Simulation summary

CsPtF4 (P4/mmm) was studied in DFT (r2SCAN), where its ρ equals 5.98 g/cm3, its decomposition energy (negative if stable) equals 143 meV/atom, its energy of cohesion equals 3.62 eV per atom and its N(E_F) equals 0.10 per eV per atom.
Within hybrid DFT (HSE06), Nb4Pd5Sn5 (I-4) is found to have a computed minimum direct band gap of 1.10 eV.